Relaxed structures from a DFT study of Si on P's site at the In core of the Lomer edge dislocation in InP (F-43m)

They can include metastable forms and reference structures, such as a clean host or a free molecule. Learned potentials proposed many of the starting structures, and made any amorphous part.

The defect in the dipole's cell (In280P279Si, charge +2, net moment 1 μB), relaxed in r2SCAN:
560
Lattice="20.6708 -20.9767 -2.0937 20.6722 20.9767 2.0832 0 0 16.707" pbc="T T T"
In 20.705 -18.758 -0.007
P 22.858 -17.251 -0.007
P 18.729 -17.208 -0.005
In 21.267 -12.771 -0.006
In 25.404 -12.798 -0.008
In 17.218 -12.658 -0.005
In 13.135 -12.461 -0.004
P 23.35 -11.261 -0.007
P 27.554 -11.335 -0.007
P 19.282 -11.2 -0.004
P 11.022 -11.109 -0.003
P 15.237 -11.112 -0.006
In 8.93 -6.964 -0.004
In 13.114 -6.964 -0.005
In 17.201 -6.838 -0.007
In 21.21 -6.743 -0.006
In 25.359 -6.73 -0.007
In 29.583 -6.644 -0.008
In 33.804 -6.644 -0.009
P 11.022 -5.605 0
P 6.94 -5.441 -0.016
P 15.104 -5.442 -0.017
P 19.127 -5.227 -0.007
P 23.235 -5.219 -0.007
P 27.414 -5.169 -0.008
P 35.974 -5.169 -0.01
P 31.694 -5.053 -0.009
In 9.656 -1.123 -0.029
In 12.39 -1.125 -0.03
In 1.56 -0.758 -0.002
In 5.7 -0.834 -0.017
In 16.344 -0.834 -0.019
In 20.485 -0.758 -0.006
In 24.689 -0.732 -0.007
In 38.699 -0.732 -0.01
In 28.968 -0.646 -0.007
In 34.42 -0.646 -0.009
P 9.116 -2.641 1.992
P 12.929 -2.643 1.992
In 8.582 2.05 2.05
In 13.462 2.048 2.048
P 20.222 -20.199 2.083
In 23.129 -15.774 2.08
In 19.009 -15.745 2.082
P 25.287 -14.31 2.081
P 21.112 -14.245 2.083
P 17.121 -14.086 2.084
In 19.302 -9.755 2.084
In 23.37 -9.759 2.081
In 27.549 -9.786 2.08
In 11.022 -9.716 2.086
In 15.237 -9.721 2.083
P 8.912 -8.356 2.084
P 13.132 -8.356 2.083
P 17.269 -8.252 2.084
P 21.316 -8.219 2.082
P 25.45 -8.247 2.081
P 29.621 -8.196 2.08
In 11.022 -4.245 2.1
In 7.019 -4.036 2.07
In 15.027 -4.037 2.069
In 18.913 -3.768 2.081
In 23.022 -3.737 2.082
In 27.264 -3.658 2.081
In 36.124 -3.659 2.079
In 31.694 -3.506 2.08
P 5.25 -2.273 2.081
P 16.794 -2.274 2.078
P 20.883 -2.216 2.081
P 25.046 -2.202 2.082
P 38.341 -2.202 2.078
P 29.364 -2.112 2.081
P 34.024 -2.112 2.079
In 4.222 2.211 2.075
In 17.822 2.21 2.072
In 22.011 2.219 2.081
In 26.102 2.25 2.082
In 37.286 2.251 2.078
In 29.917 2.757 2.081
In 33.47 2.756 2.08
Si 11.022 3.212 2.08
P 6.476 3.595 2.089
P 15.568 3.595 2.087
P 19.857 3.725 2.082
P 23.986 3.768 2.082
P 27.81 4.07 2.081
P 35.577 4.069 2.08
P 31.694 4.469 2.081
In 8.944 8.022 2.085
In 13.102 8.022 2.084
In 17.312 8.178 2.083
In 21.45 8.206 2.083
In 25.498 8.319 2.08
In 29.581 8.516 2.081
P 11.023 9.619 2.085
P 15.163 9.641 2.084
P 19.366 9.715 2.083
P 23.433 9.777 2.082
P 27.479 9.864 2.079
In 25.515 14.139 2.079
In 17.358 14.246 2.084
In 21.507 14.234 2.082
P 23.589 15.749 2.08
P 19.481 15.757 2.082
In 11.022 4.826 4.147
In 20.708 -18.757 4.172
P 18.732 -17.208 4.172
P 22.865 -17.249 4.171
In 21.267 -12.77 4.171
In 25.404 -12.797 4.168
In 17.219 -12.659 4.173
In 13.136 -12.462 4.173
P 23.35 -11.26 4.17
P 27.549 -11.328 4.173
P 19.282 -11.199 4.172
P 11.022 -11.111 4.174
P 15.238 -11.114 4.173
In 8.916 -6.971 4.174
In 13.128 -6.971 4.173
In 17.2 -6.834 4.172
In 21.211 -6.744 4.171
In 25.36 -6.73 4.17
In 29.584 -6.643 4.168
In 33.804 -6.644 4.167
P 11.022 -5.623 4.173
P 6.941 -5.431 4.173
P 15.104 -5.432 4.172
P 19.129 -5.227 4.171
P 23.236 -5.22 4.171
P 27.415 -5.168 4.169
P 35.973 -5.169 4.167
P 31.694 -5.053 4.168
In 9.059 -1.508 4.177
In 12.984 -1.508 4.176
In 1.544 -0.764 4.175
In 5.629 -0.831 4.181
In 16.415 -0.831 4.178
In 20.501 -0.765 4.171
In 24.692 -0.732 4.17
In 38.696 -0.732 4.167
In 28.969 -0.646 4.169
In 34.419 -0.646 4.168
P 7.901 0.658 4.169
P 14.143 0.658 4.168
P 3.716 0.775 4.173
P 18.329 0.775 4.17
P 22.493 0.778 4.171
P 26.702 0.832 4.171
P 36.686 0.832 4.167
P 30.577 1.378 4.169
P 32.81 1.377 4.169
In 6.672 5.121 4.16
In 15.372 5.12 4.158
In 19.587 5.203 4.169
In 23.708 5.231 4.17
In 27.694 5.501 4.169
In 35.694 5.5 4.168
In 31.694 5.82 4.169
P 8.92 6.474 4.188
P 13.124 6.473 4.187
P 17.428 6.666 4.171
P 21.604 6.731 4.171
P 25.595 6.891 4.169
P 29.588 7.129 4.169
P 33.8 7.129 4.168
In 11.023 11.18 4.171
In 15.168 11.19 4.171
In 19.346 11.217 4.171
In 23.414 11.222 4.17
In 27.479 11.256 4.169
P 17.267 12.729 4.172
P 25.448 12.725 4.17
P 13.095 12.781 4.173
P 21.4 12.758 4.17
In 19.695 17.24 4.171
In 23.804 17.209 4.168
P 21.834 18.761 4.168
P 20.231 -20.201 6.26
In 23.13 -15.774 6.259
In 19.01 -15.745 6.261
P 25.289 -14.31 6.258
P 21.113 -14.245 6.26
P 17.121 -14.086 6.262
In 19.302 -9.755 6.26
In 23.37 -9.758 6.258
In 27.548 -9.781 6.26
In 11.022 -9.716 6.261
In 15.237 -9.721 6.262
P 8.912 -8.356 6.264
P 13.132 -8.355 6.264
P 17.269 -8.252 6.26
P 21.315 -8.218 6.26
P 25.448 -8.245 6.26
P 29.621 -8.193 6.258
In 11.022 -4.252 6.25
In 7.017 -4.042 6.278
In 15.027 -4.043 6.276
In 18.917 -3.773 6.264
In 23.022 -3.737 6.259
In 27.264 -3.658 6.258
In 36.125 -3.658 6.256
In 31.694 -3.505 6.256
P 5.247 -2.28 6.271
P 16.797 -2.28 6.269
P 20.882 -2.216 6.262
P 25.046 -2.202 6.259
P 38.342 -2.202 6.255
P 29.364 -2.111 6.258
P 34.024 -2.112 6.256
In 8.539 2.04 6.287
In 13.505 2.04 6.286
In 4.223 2.205 6.271
In 17.822 2.205 6.267
In 22.008 2.22 6.26
In 26.101 2.251 6.259
In 37.287 2.251 6.255
In 29.917 2.757 6.257
In 33.471 2.756 6.257
P 11.022 3.243 6.287
P 6.48 3.618 6.255
P 15.564 3.617 6.253
P 19.851 3.727 6.26
P 23.984 3.769 6.259
P 27.809 4.07 6.258
P 35.578 4.07 6.256
P 31.694 4.47 6.257
In 8.939 8.039 6.26
In 13.106 8.038 6.259
In 17.312 8.178 6.258
In 21.45 8.206 6.259
In 25.497 8.318 6.258
In 29.58 8.515 6.258
P 11.023 9.625 6.264
P 15.167 9.649 6.265
P 19.366 9.715 6.26
P 23.434 9.777 6.259
P 27.478 9.863 6.258
In 25.517 14.143 6.258
In 17.357 14.246 6.26
In 21.506 14.233 6.259
P 23.588 15.749 6.258
P 19.48 15.757 6.26
P 9.115 -2.649 6.357
P 12.929 -2.65 6.356
In 20.71 -18.758 8.348
P 22.867 -17.252 8.348
P 18.734 -17.209 8.349
In 21.267 -12.77 8.348
In 25.405 -12.797 8.346
P 23.351 -11.26 8.346
P 27.553 -11.333 8.346
P 19.283 -11.2 8.348
In 21.211 -6.744 8.349
In 25.358 -6.727 8.347
In 29.583 -6.64 8.346
In 33.805 -6.641 8.345
P 23.234 -5.218 8.349
P 27.413 -5.167 8.347
P 35.975 -5.167 8.345
P 31.694 -5.051 8.346
In 20.483 -0.759 8.349
In 24.687 -0.731 8.347
In 38.701 -0.732 8.343
In 28.968 -0.646 8.346
In 34.421 -0.646 8.345
P 18.295 0.752 8.348
P 22.484 0.775 8.348
P 26.699 0.831 8.347
P 36.69 0.832 8.344
P 30.577 1.377 8.345
P 32.81 1.377 8.345
In 6.669 5.117 8.349
In 15.375 5.116 8.347
In 19.586 5.203 8.349
In 23.707 5.231 8.348
In 27.693 5.501 8.346
In 35.695 5.5 8.345
In 31.694 5.82 8.346
P 13.123 6.467 8.35
P 17.426 6.666 8.348
P 21.603 6.731 8.348
P 25.594 6.891 8.348
P 29.588 7.129 8.346
P 33.8 7.129 8.345
In 11.023 11.186 8.35
In 19.347 11.218 8.348
In 23.415 11.222 8.347
In 27.48 11.256 8.348
P 25.448 12.725 8.346
P 21.401 12.758 8.348
In 19.695 17.24 8.348
P 21.834 18.761 8.35
In 17.218 -12.658 8.351
In 13.135 -12.461 8.351
P 11.022 -11.109 8.351
P 15.237 -11.112 8.352
In 8.93 -6.966 8.354
In 13.114 -6.966 8.353
In 17.202 -6.84 8.352
P 11.022 -5.607 8.351
P 6.94 -5.444 8.366
P 15.104 -5.445 8.364
P 19.127 -5.23 8.353
In 9.659 -1.143 8.381
In 12.387 -1.144 8.38
In 1.562 -0.759 8.353
In 5.702 -0.835 8.357
In 16.342 -0.835 8.355
P 7.914 0.637 8.358
P 14.13 0.636 8.356
P 3.75 0.752 8.352
In 11.022 4.843 8.358
P 8.921 6.467 8.351
In 15.169 11.195 8.351
P 17.269 12.731 8.351
P 13.096 12.783 8.351
In 23.799 17.203 8.351
P 20.241 -20.203 10.437
In 23.131 -15.775 10.437
In 19.01 -15.745 10.437
P 25.287 -14.306 10.435
P 21.114 -14.246 10.436
P 17.122 -14.087 10.438
In 19.302 -9.757 10.438
In 23.371 -9.76 10.436
In 27.548 -9.781 10.433
In 11.022 -9.715 10.441
In 15.232 -9.716 10.441
P 8.916 -8.351 10.445
P 13.127 -8.35 10.444
P 17.269 -8.256 10.44
P 21.316 -8.221 10.437
P 25.448 -8.245 10.434
P 29.621 -8.193 10.433
In 11.022 -4.206 10.428
In 15.01 -4.019 10.449
In 18.908 -3.766 10.439
In 23.017 -3.734 10.437
In 27.261 -3.657 10.435
In 36.127 -3.657 10.433
In 31.694 -3.504 10.434
P 9.103 -2.619 10.394
P 12.942 -2.621 10.394
P 5.256 -2.27 10.445
P 16.789 -2.27 10.443
P 20.876 -2.212 10.438
P 25.042 -2.201 10.436
P 38.345 -2.201 10.432
P 29.363 -2.111 10.435
P 34.026 -2.111 10.433
In 8.532 2.041 10.439
In 13.512 2.041 10.438
In 4.223 2.2 10.439
In 17.822 2.2 10.436
In 22.006 2.219 10.436
In 26.1 2.25 10.436
In 37.288 2.251 10.432
In 29.917 2.757 10.434
In 33.471 2.756 10.434
P 11.022 3.237 10.436
P 6.476 3.619 10.444
P 15.568 3.618 10.442
P 19.848 3.725 10.437
P 23.982 3.767 10.436
P 27.809 4.069 10.435
P 35.579 4.069 10.433
P 31.694 4.469 10.434
In 8.945 8.032 10.44
In 13.1 8.032 10.439
In 17.311 8.179 10.437
In 21.449 8.206 10.436
In 25.498 8.319 10.436
In 29.581 8.516 10.435
P 11.023 9.624 10.439
P 15.162 9.643 10.438
P 19.365 9.715 10.436
P 23.433 9.777 10.435
P 27.479 9.864 10.437
In 25.515 14.137 10.438
In 17.359 14.249 10.438
In 21.506 14.232 10.438
P 23.589 15.747 10.44
P 19.483 15.759 10.438
In 7.035 -4.019 10.45
In 20.71 -18.758 12.526
P 22.867 -17.252 12.525
P 18.733 -17.209 12.525
In 21.267 -12.771 12.525
In 25.404 -12.798 12.527
In 17.218 -12.658 12.526
In 13.135 -12.462 12.527
P 23.35 -11.261 12.524
P 27.548 -11.328 12.519
P 19.283 -11.201 12.526
P 11.022 -11.112 12.528
P 15.237 -11.113 12.527
In 8.939 -6.948 12.528
In 13.105 -6.948 12.528
In 17.198 -6.836 12.527
In 21.21 -6.744 12.524
In 25.359 -6.729 12.524
In 29.583 -6.643 12.523
In 33.805 -6.643 12.522
P 11.022 -5.574 12.53
P 6.941 -5.439 12.529
P 15.104 -5.439 12.528
P 19.127 -5.23 12.524
P 23.235 -5.219 12.524
P 27.414 -5.168 12.523
P 35.974 -5.169 12.521
P 31.694 -5.053 12.522
In 9.529 -1.357 12.531
In 12.515 -1.359 12.53
In 1.575 -0.759 12.53
In 5.726 -0.828 12.528
In 16.317 -0.828 12.526
In 20.469 -0.76 12.526
In 24.681 -0.731 12.524
In 38.706 -0.731 12.521
In 28.966 -0.645 12.523
In 34.423 -0.645 12.522
P 7.993 0.618 12.53
P 14.051 0.618 12.528
P 3.768 0.755 12.53
P 18.276 0.754 12.527
P 22.474 0.774 12.525
P 26.695 0.831 12.524
P 36.693 0.831 12.52
P 30.577 1.377 12.522
P 32.81 1.376 12.522
In 11.022 4.836 12.526
In 6.667 5.123 12.533
In 15.378 5.122 12.53
In 19.585 5.201 12.526
In 23.706 5.231 12.524
In 27.693 5.501 12.523
In 35.695 5.5 12.521
In 31.694 5.819 12.522
P 8.923 6.466 12.528
P 13.122 6.466 12.527
P 17.429 6.67 12.526
P 21.602 6.73 12.524
P 25.594 6.89 12.524
P 29.588 7.128 12.522
P 33.8 7.128 12.521
In 11.023 11.186 12.528
In 15.169 11.195 12.525
In 19.346 11.216 12.526
In 23.414 11.22 12.524
In 27.485 11.26 12.526
P 17.269 12.731 12.525
P 25.447 12.721 12.526
P 13.096 12.783 12.526
P 21.4 12.756 12.525
In 19.7 17.242 12.526
In 23.809 17.21 12.526
P 21.841 18.764 12.525
P 20.227 -20.202 14.613
In 23.129 -15.774 14.613
In 19.009 -15.746 14.613
P 25.289 -14.312 14.613
P 21.112 -14.245 14.613
P 17.121 -14.087 14.614
In 19.303 -9.757 14.614
In 23.37 -9.758 14.613
In 27.549 -9.786 14.612
In 11.022 -9.714 14.615
In 15.231 -9.715 14.613
P 8.916 -8.35 14.612
P 13.127 -8.349 14.611
P 17.27 -8.255 14.613
P 21.315 -8.219 14.613
P 25.45 -8.247 14.612
P 29.621 -8.196 14.611
In 11.022 -4.204 14.631
In 7.036 -4.015 14.607
In 15.009 -4.016 14.605
In 18.91 -3.768 14.61
In 23.018 -3.735 14.612
In 27.262 -3.658 14.611
In 36.126 -3.658 14.609
In 31.694 -3.505 14.61
P 5.249 -2.274 14.608
P 16.794 -2.274 14.605
P 20.878 -2.214 14.613
P 25.044 -2.201 14.612
P 38.344 -2.201 14.608
P 29.363 -2.112 14.611
P 34.025 -2.112 14.609
In 8.536 2.038 14.628
In 13.508 2.038 14.626
In 4.224 2.2 14.623
In 17.82 2.2 14.619
In 22.006 2.219 14.614
In 26.1 2.251 14.613
In 37.288 2.251 14.609
In 29.917 2.757 14.611
In 33.471 2.756 14.611
P 11.022 3.243 14.6
P 6.478 3.617 14.616
P 15.566 3.617 14.614
P 19.848 3.724 14.614
P 23.982 3.767 14.612
P 27.809 4.069 14.611
P 35.579 4.069 14.61
P 31.694 4.469 14.611
In 8.939 8.039 14.618
In 13.107 8.038 14.617
In 17.312 8.178 14.617
In 21.449 8.205 14.613
In 25.498 8.319 14.612
In 29.581 8.515 14.611
P 11.023 9.625 14.613
P 15.168 9.649 14.61
P 19.366 9.715 14.614
P 23.433 9.776 14.612
P 27.479 9.863 14.612
In 25.518 14.141 14.612
In 17.358 14.247 14.615
In 21.506 14.232 14.612
P 23.589 15.747 14.611
P 19.482 15.757 14.613
P 9.104 -2.616 14.669
P 12.94 -2.618 14.668
P 7.887 0.632 16.702
P 14.156 0.631 16.701
P 3.743 0.749 16.706
P 18.301 0.749 16.702
P 22.488 0.774 16.701
P 26.701 0.831 16.7
P 36.688 0.831 16.697
P 30.577 1.378 16.699
P 32.81 1.376 16.699
In 11.022 4.833 16.726
In 6.672 5.114 16.716
In 15.372 5.113 16.714
In 19.587 5.203 16.702
In 23.707 5.231 16.701
In 27.694 5.5 16.7
In 35.694 5.5 16.698
In 31.694 5.819 16.699
P 8.918 6.475 16.691
P 13.127 6.474 16.69
P 17.427 6.664 16.703
P 21.604 6.731 16.701
P 25.595 6.89 16.7
P 29.588 7.128 16.7
P 33.8 7.129 16.699
In 11.023 11.18 16.706
In 15.167 11.19 16.704
In 19.347 11.217 16.702
In 23.414 11.22 16.7
In 27.485 11.261 16.698
P 17.267 12.729 16.702
P 25.447 12.722 16.699
P 13.095 12.781 16.703
P 21.401 12.758 16.701
In 19.699 17.242 16.701
In 23.806 17.208 16.697
P 21.838 18.763 16.7
